Computed values

When the [Cu(C$_5$H$_7$O$_2$)$_2$(H$_2$O)]/[Cu(C$_5$H$_7$O$_2$)$_2$]⁻ + H$_2$O couple in water (ligand, in any protonation state: acetylacetonate) is calculated with PBE0-D3(BJ)/SMD//B3LYP-D4 with 12 explicit outer waters (remark: the method's mean absolute error on like measurements is 0.19 V), the standard redox potential (vs. SHE) is -0.44 V.
When Si on Hf's site next to W on Hf's site in monoclinic HfO2 (P21/c) (charge 0, spin 1, about C1 symmetry, nucleus: Hf with 7 O at 2.07 to 2.30 Å, 3.33 Å from the atom with the most spin) is calculated with DD-PBE0 on HSE06 geometries (remark: hardly checked against measurements for such a metal; the isotropic part lacks core polarization), the A$_{iso}$(¹⁷⁷Hf) is 13.6 MHz and the dipolar ¹⁷⁷Hf hyperfine coupling constant T (A∥ = a$_{iso}$ + 2T) is 0.46 MHz.
We ran HSE06 on r2SCAN geometries on a Zn atom (with a share of the trapped electrons; neighbours O at 1.98, 2.00 and 2.22 Å; nearest metal In at 2.67 Å; 1.42 Å from the defect) at an O vacancy with one H 3.7 Å away (charge -1; as H on metal; the missing O was bonded to 2 Ga and 1 Zn; the metals nearest to the vacant site are Zn at 1.4 Å, In at 1.9 Å, Zn at 2.3 Å, Ga at 3.0 Å and Zn at 3.3 Å) in amorphous mixed oxide of indium, gallium and zinc in the atomic proportions 1:1:2 (remark: such values missed their lab check; a learned potential made the glass; metals trap two of the electrons, and in HSE06 such forms are almost never as stable as charge +1) and found that its ⁶⁷Zn quadrupolar coupling constant C_Q is 16.9 MHz and its η$_Q$ is 0.61.
When the aqueous equilibrium [Ru(OH)4(H2O)2] + C2H5NO2 ⇌ [Ru(C2H4NO2)(OH)3(H2O)] + 2 H2O (ligand, in any protonation state: glycinate) is calculated with PBE0-D3(BJ)/SMD//B3LYP-D4 with no outer waters (remark: not checked against measurements, and ωB97M-V/SMD's mean absolute error on binding constants is 9.3 log units), the common logarithm of the reaction equilibrium constant at 25 °C is 12.5.
When the F-C pair (F$_\text{C}$–C$_\text{Si}$) in 4H-carborundum (hk pair with h on the Si sublattice and k on the C sublattice, net magnetic moment 1 μB when the charge is +2 and 0 μB when it is +1) is calculated with DFT-r2SCAN (remark: may be a broken-symmetry spin state; one vibration describes it poorly; such values missed their lab check), the HR factor, q = +2, starting at the q = +1 geometry is 13, the energy of the effective phonon mode at charge +2, 1D configuration coordinate for the +2/+1 transition is 29 meV, the HR factor, q = +1, starting at the q = +2 geometry is 8.1, the energy of the effective phonon mode at charge +1, 1D configuration coordinate for the +2/+1 transition is 38 meV and the spectral width of the emission at T = 0 K (h⁺ capture, initial q = +1) is 0.28 eV.
We ran r2SCAN+rVV10 on Ti on the As site (Ti$_\text{As}$) in monoclinic diarsenic tritelluride (Wyckoff position 4i, 6-fold coordinated by Te, average bond length 2.87 Å) and found that its Bader charge of the Ti atom in charge state +1 is 1.51 e and its Bader charge of the Ti atom in charge state 0 is 1.42 e.
When the surface reaction HfHNCl_ads → HfHCl_ads + N_ads on HfN(100) terminated by both Hf and N atoms is calculated with harmonic transition-state theory on optB88-vdW//rev-vdW-DF2 (remark: the same calculation in rev-vdW-DF2 missed its lab check on barriers), the base-10 logarithm of the forward reaction rate constant in s⁻¹ at 200 °C is -19.2, the base-10 logarithm of the forward reaction rate constant in s⁻¹ at 300 °C is -13.6, the base-10 logarithm of the forward reaction rate constant in s⁻¹ at 400 °C is -9.7 and the log10 of the reverse rate coefficient in s⁻¹ per surface site at 300 °C, for unit coverages of the reacting species is 7.8.
When the reaction SbH3(g) → SbH2* + H* (dissociative adsorption) at the two atoms of one dimer (bare Ge and bare Ge) on otherwise Cl-saturated Ge(001)(2×1) (surface supercell of 2.56 nm²) is calculated with rev-vdW-DF2//r2SCAN+rVV10 (remark: not checked against measurements), the reactant adsorption energy (negative if bound) is -1.08 eV and the reaction energy relative to the separated reactants is -1.76 eV.
We ran r2SCAN ΔSCF on r2SCAN+rVV10 geometries on an F atom (bonded to C; F-C 1.37 Å; one of 4 alike) of intact adsorbed hexafluorobutadiene on bare GaAs(110) surface (surface coverage 0.74 nm⁻²) (remark: not checked against measurements) and found that its F 1s CLS relative to gas-phase C$_4$F$_6$ (F bonded to C, averaged over 4 atoms) is -2.60 eV, its ΔBE_i(F 1s) vs. gas-phase C$_4$F$_6$ (F bonded to C), mean over 4 such atoms is -0.56 eV and its core-hole screening (final-state) term of the F 1s shift relative to F bonded to C in gaseous C$_4$F$_6$, a 4-atom average is -2.04 eV.
When the Ti-N pair (Ti$_\text{Zr}$–N$_\text{O}$) in monoclinic zirconium(IV) oxide (P2$_1$/c, #14) (lowest-energy configuration for each charge state) is calculated with DD-r2SCAN (remark: the supercell may bias an open shell's anisotropy; not checked against measurements), the algebraically smallest eigenvalue of P$_{ij}$, the elastic dipole tensor, in the +2 charge state with E$_F$ at the valence-band edge (positive if the crystal expands) is -7.5 eV, the median eigenvalue of P$_{ij}$ for q = +2 and E$_F$ = E$_v$ (positive = lattice expansion) is -5.7 eV and the largest principal value of the elastic dipole tensor in charge state +2 with the Fermi level at the VBM (positive for lattice expansion) is 0.8 eV.
We ran transition-state theory on PBEsol on a single W adatom on the Al(111) surface whose outermost layer is one-quarter Mn (remark: not checked against measurements; the adatom is metastable, as it's lower once it enters or rearranges the surface; the adatom is partly embedded, or the surface buckles under it; the added element's arrangement is assumed; the prefactor is assumed, and may be tenfold off) and found that its single-path rate of place exchange between adatom and surface atom at 25 °C is 1.9e+09 s⁻¹, its single-path rate of place exchange between adatom and surface atom at 100 °C is 1.2e+10 s⁻¹, its single-path rate of place exchange between adatom and surface atom at 250 °C is 1.1e+11 s⁻¹ and its single-path rate of place exchange between adatom and surface atom at 400 °C is 3.9e+11 s⁻¹.
We ran optB88-vdW//rev-vdW-DF2 on the reaction CoCp2* + O* → Co(Cp)* + cyclo[CH(O)CHCHCHCH]* on Co(0001) (remark: this method puts whole depositions too far uphill) and found that its surface reaction energy ΔE, each adsorbate in its own cell is -0.29 eV.
We ran r2SCAN ΔSCF on r2SCAN+rVV10 geometries on a C atom (in C3H9Si; bonded to 3 H and Si, and to Ta of the surface; one of 2 alike) of the adsorbed product of the step SiHMe3 → SiMe3* + H* on bare Ta(110) (coverage 0.81 per nm²) (remark: its lab check passed, but had no case like this; the product may have lower forms) and found that its BE(C 1s) relative to the Fermi edge with single-line experimental calibration is 283.89 eV.
When a Ga atom (bonded to 4 O; 2.77 Å from the defect) at an O vacancy holding two H (charge +2; as one H on metal and a hydroxyl; the missing O was bonded to 1 In, 1 Ga and 1 Zn; nearest metals Ga at 2.1 Å, Zn at 2.2 Å, In at 2.7 Å, Ga at 2.8 Å and Zn at 3.1 Å) in amorphous mixed oxide of indium, gallium and zinc in the atomic proportions 1:4:1 is calculated with HSE06 on r2SCAN geometries (remark: such values missed their lab check; a learned potential made the glass), the ⁷¹Ga C_Q is 14.0 MHz.
We ran LAK + defect scattering theory on the vacancy-N pair (V$_\text{Al}$–N$_\text{i}$) in LaAl$_2$ (Fd-3m, #227) (remark: not checked against measurements) and found that its residual resistivity per atomic percent in the dilute limit is 50.0 μΩ cm per at.%.
When amorphous indium gallium oxide (In:Ga = 3:1 in atomic ratio) with interstitial oxygen is calculated with DFT-HSE06 (remark: a learned potential made the glass; not checked against measurements; it may sooner change its charge at some sites; a lower hop is often missed), the standard deviation over sites of the lowest single-hop barrier (charge -2, the spare oxide ion moves on) is 0.33 eV.
When a bilayer of MoSiGeN4 (N-Si-N-Mo-N-Ge-N from the bottom) on MoSi2N4 sliding from AbBcBbA BcCaCcB to AbBcBbA CaAbAaC stacking (stacking notation starts at the bottom, capitals mark anions, common in-plane lattice imposed on the layers) is calculated with HSE06-D3(BJ) on r2SCAN+rVV10 geometries (remark: not checked against measurements), the shift in the vacuum electrostatic potential step, Δ(V$_{above}$ − V$_{below}$) is -278.0 mV and the switchable out-of-plane polarization P_2D (half the absolute change in dipole per area) is 1.231 pC/m.
We ran DFT-r2SCAN on an O atom (bonded to 3 In; 2.98 Å from the defect) at an O vacancy holding two H (charge +2; as one H on metal and a hydroxyl; the missing O was bonded to 4 In; nearest metals In at 2.1 Å, In at 2.5 Å, In at 2.6 Å, In at 3.1 Å and In at 3.7 Å) in amorphous In-Ga-Zn oxide (In:Ga:Zn = 3:1:1) (remark: such values missed their lab check; a learned potential made the glass) and found that its C_Q(¹⁷O) is 5.50 MHz and its η$_Q$ is 0.51.
We ran DFT-r2SCAN on the O-Mg pair (O$_\text{P}$–Mg$_\text{Ga}$) in 3C-gallium monophosphide (charge 0, C3v symmetry, local vibrational mode: the highest of 2, shared by the defect's Mg and O) (remark: the cell may be too small; may lie within the host's longitudinal optical band) and found that its ²⁴Mg → ²⁶Mg isotope shift of the harmonic frequency (defect Mg atom substituted) is -2.5 1/cm.
We ran DFT-r2SCAN on threefold-coordinated Si atom bonded to two Si and one O, close to the Al$_2$O$_3$/Si(001) interface (0.6 Å into the Si from interface 1, the upper (001) face of Si against Al2O3, total charge 0, reaction: Si• + HF → Si-F + H) (remark: one path at one site in one model; not checked against measurements) and found that its reaction energy from isolated reactants to isolated products is 0.09 eV.
We ran DD-PBE0 on HSE06 geometries on the Ge-Au pair (Ge$_\text{Si}$–Au$_\text{Si}$) in diamond cubic elemental silicon (charge 0, spin 3/2, about C3v symmetry, nucleus: Si with 3 Si at 2.34 Å and 1 Au at 2.42 Å, 2.42 Å from the atom with the most spin, mean of 3 alike) (remark: the ground state is unsure; the isotropic part lacks core polarization) and found that its ²⁹Si Fermi contact term is -29.3 MHz and its axial component b of the ²⁹Si hyperfine tensor (A∥ = a + 2b) is -10.3 MHz.
We ran PBEsol (partly with r2SCAN force constants) + T-matrix and Boltzmann transport on Hf on the Ga site (Hf$_\text{Ga}$) in zinc-blende gallium(III) antimonide (F-43m, #216) (net charge +1 per defect, number density 1 x 10^20/cm^3, scattering by free charge carriers excluded) (remark: the same calculation in r2SCAN missed its lab check on dopants that give free carriers; the defect's scattering is probably a little low; the host's gap nearly or wholly closes in this functional) and found that its 200 K lattice thermal conductivity is 15.6 W m⁻¹ K⁻¹, its 400 K lattice thermal conductivity is 9.14 W m⁻¹ K⁻¹ and its 600 K lattice thermal conductivity is 6.45 W m⁻¹ K⁻¹.
When an O atom (bonded to 3 Ga; 3.57 Å from the defect) at interstitial H (charge -1; as a hydroxyl; nearest metals Ga at 2.3 Å, Zn at 2.4 Å, Ga at 2.6 Å, Ga at 3.1 Å and Zn at 3.2 Å) in amorphous Ga-Zn mixed oxide with a molar Ga-to-Zn ratio of 5:1 is calculated with LAK on r2SCAN geometries (remark: such values missed their lab check; a learned potential made the glass; metals trap two of the electrons), the C_Q(¹⁷O) is 5.29 MHz.
When an O atom (neighbours Ga at 1.89 Å (which has 4 O), Zn at 1.96 Å (4 O), In at 2.24 Å (5 O), Zn at 2.27 Å (5 O)) in amorphous In-Ga-Zn oxide (In:Ga:Zn = 5:1:6) (defect-free, quenched sample 6, 1 eV broadening, energy scale calibrated to ZnO's measured peak) is calculated with LAK with a full core hole on r2SCAN geometries (remark: such values missed their lab check; a learned potential made the glass), the O K-edge onset energy (σ = 0.25 Mb) is 532.26 eV, the normalized first moment of the O K-edge XAS spectrum over 528–548 eV is 538.29 eV and the oxygen K-shell absorption peak energy E$_p$ (only peak) is 534.9 eV.
When In at an interstitial site (In$_\text{i}$) in sphalerite (zinc monosulfide) (at the lowest point of the migration energy curve) is calculated with DFT-PBEsol (remark: a rival form or path lies close; not checked against measurements), the algebraically smallest eigenvalue of P$_{ij}$, the elastic dipole tensor, in the +1 charge state with E$_F$ at the valence-band edge (positive if the crystal expands) is 11.2 eV, the median eigenvalue of P$_{ij}$ for q = +1 and E$_F$ = E$_v$ (positive = lattice expansion) is 18.1 eV and the largest principal value of the elastic dipole tensor in charge state +1 with the Fermi level at the VBM (positive for lattice expansion) is 18.1 eV.
We ran rev-vdW-DF2 on CH$_3$CH$_2$I* dissociating to C$_2$H$_5$* + I* on Rh(111) at 2.5 Me-amd/nm² (1.57 nm² cell, Me-amd: N,N'-dimethylacetamidinate) (remark: this method missed its lab check on clean surfaces' barriers; any barrier to entering the layer is left out) and found that its E$_{TS}$ relative to the gas-phase reactant is -0.66 eV.
We ran r2SCAN on r2SCAN+rVV10 geometries on the reaction Y-O + H2 → Y-H + H-O of one molecule with one Y-O bond in amorphous Y2O3 (at one 2.49 Å bond picked as typical, with the attacked Y bonded to 5 O, and the leaving O to 4 Y at angles of 102°, 114° and 115° to the bond) (remark: the same calculation in r2SCAN+rVV10 missed its lab check on reaction energies; a learned potential made the glass; other bonds change too; the search is unsure in glasses with a metal; the molecule falls apart with no barrier) and found that its energy of reaction from the separated gas molecule and glass, negative when energetically favored is 0.91 eV.
We ran harmonic transition-state theory on r2SCAN+rVV10//rev-vdW-DF2 on the reaction Cu(dmap)* → Cu* + dmap* on Al/Cu-terminated η2-CuAl(001) (axes b < c < a) (dmap: 1-dimethylamino-2-propoxide) (remark: the same calculation in rev-vdW-DF2 missed its lab check on barriers; the surface itself rearranges; DFT didn't follow the whole path) and found that its base-10 logarithm of the forward reaction rate constant in s⁻¹ at 200 °C is 4.3, its base-10 logarithm of the forward reaction rate constant in s⁻¹ at 300 °C is 5.8, its base-10 logarithm of the forward reaction rate constant in s⁻¹ at 400 °C is 6.8 and its log10 of the reverse rate coefficient in s⁻¹ per surface site at 300 °C, for unit coverages of the reacting species is 9.0.
We ran RPBE at r2SCAN's lattice on the W-N pair (W$_\text{In}$–N$_\text{O}$) in bixbyite diindium trioxide (charge +2, C1 symmetry, local vibrational mode: the 2nd highest of 6, mostly of atoms other than the defect's N) (remark: its lab check passed, but had no case like this) and found that its harmonic vibrational frequency is 682 1/cm.
When the vacancy-Be pair (V$_\text{N}$–Be$_\text{B}$) in c-boron nitride (charge +1, spin 1/2, about C3v symmetry, nucleus: B with 4 N at 1.55 to 1.60 Å, 2.4 Å from the atom with the most spin, mean of 6 alike) is calculated with DD-PBE0 on HSE06 geometries, the ¹¹B isotropic HFCC is 4.98 MHz, the dipolar hyperfine coupling T of ¹¹B (A∥ = a$_{iso}$ + 2T) is 0.87 MHz, the e²qQ/h for ¹¹B is 0.62 MHz and the spin density integrated over the atom's Voronoi cell is 0.006 electrons.
When the reaction AlH2(N(CH3)3)* → AlH(N(CH3)3)* + H* on Al-terminated NiAl(100) is calculated with optB88-vdW//rev-vdW-DF2 (remark: this method puts whole depositions too far uphill), the surface reaction energy ΔE, each adsorbate in its own cell is -0.20 eV.
We ran ωB97X-D3(BJ) on gaseous Mn2(CO)10⁺ (doublet, cation of: dimanganese decacarbonyl) and found that its Mn–Mn distance is 2.842 Å and its smallest Mn–C separation is 1.856 Å.